Calculated properties

Mn2PdZn (space group P4/mmm, tetragonal), -0.5% biaxial strain parallel to (001) by PET-OMat-S (machine-learned potential) => V/N 14.6 Å³/atom
PdPtSi2 (space group Pmc21, orthorhombic), +2.4% biaxial strain parallel to (010) by SevenNet-0 (machine-learned potential) => strain energy 5.752 meV atom⁻¹, average in-plane normal stress (+ tensile, − compressive) 2.447 GPa
ordered Si0.5Ge0.5 (space group R-3m, rhombohedral) by PBE => unit-cell parameter a 3.967 Å, cell length c 19.46 Å, theoretical density 3.784 g/cc, avg. NN distance rNN 2.420 Å, minimum first-shell distance around Si 2.409 Å, longest Si–neighbour distance in the first coordination sphere 2.431 Å
HfZrO4 (space group Pmmn), +0.8% biaxial strain in the (001) plane by PBE => V/N 11.5 Å³/atom
strontium subnitride (space group R-3m, rhombohedral), uniaxial strain ε = +0.8% along [0001] by WC => calculated band gap 0.00 eV
HfSnTi2O8 (space group P2) by PBEsol => Debye temperature derived from elastic moduli 422.7 K
Bi2FeO6Ru (space group R3, rhombohedral), -1% biaxial strain parallel to (11-20) by SevenNet-0 (machine-learned potential) => strain energy 0.746 meV atom⁻¹, average in-plane normal stress (+ tensile, − compressive) -0.919 GPa
CHfP3Ti3 (space group R3m, rhombohedral) by PBE => density of states N(E) averaged over approximately EF ± 0.2 eV 0.482 states/eV per atom